First-principles data

At the MS-B86bl level, Sc_Lu in fergusonite NbLuO4 (site fraction 1/4) (remark: doubtful: it includes the strain energy of another functional's geometry) shows a substitution energy of 0.48 eV.
According to r2SCAN meta-GGA, Si_B in Al2InBP4 (C2) (site fraction 1/6) has a substitution energy of -0.70 eV.
According to GGA-PBEsol, Ga_Hg in ordered Hg0.25Zn0.75Se (P3m1) (site fraction 1/4) has a substitution energy of -0.08 eV.
According to r2SCAN meta-GGA, Au_Li (4-fold site) in Li2O (Pnma) (site fraction 1/32) has a substitution energy of 4.29 eV.
At the GGA-PBEsol level, Ti substituting for Zr (8-fold site) in Zr5Pb3 (P63/mcm) (1 in 20) shows a substitution energy of 0.24 eV.
According to GGA-PBEsol, As_O (next to 1 Mg and 3 Nb) in Nb6Mg3O11 (P-3m1) (site fraction 1/22) has a substitution energy of 5.82 eV.
According to DFT-LDA, In substituting for Pb (5-fold site) in Pb3CdS4 (Imm2) (1 in 9) (remark: doubtful) has a substitution energy of 0.29 eV.
At the HSE06 hybrid DFT level, Ir_In in ZnGaInO4 (R3m) (site fraction 1/7) (remark: doubtful: it includes the strain energy of another functional's geometry) shows a substitution energy of 2.61 eV.
At the DFT-LDA level, As_Co in CaF2-type CoSi2 (site fraction 1/8) (remark: doubtful: it includes the strain energy of another functional's geometry) shows a substitution energy of 2.95 eV.
At the HSE06 hybrid DFT level, Ge_Al in AlAg3La (I4mm) (site fraction 1/5) shows a substitution energy of -0.56 eV.
At the r2SCAN+D3(BJ)+SOC level, Cu_Cd (site 3 of 3) in ordered Cd0.5Hg0.5Te (P3m1) (site fraction 1/9) (remark: doubtful: it includes the strain energy of another functional's geometry) shows a substitution energy of 1.16 eV.
At the GGA-PBEsol level, Na_Ge in A15 Nb3Ge (Pm-3n) (site fraction 1/8) shows a substitution energy of 4.76 eV.